{"compound": "tetragonal Cu3AuCa2Ge4", "space_group": "P-4m2", "system": "neutral antisite Cu on the Ge sublattice (Cu_Ge) (site 3 of 3), 30-site supercell", "method": "HSEsol", "near-Fermi-level density of states (DOS, window half-width ≈ 0.4 eV) [states/eV per atom]": 0.327}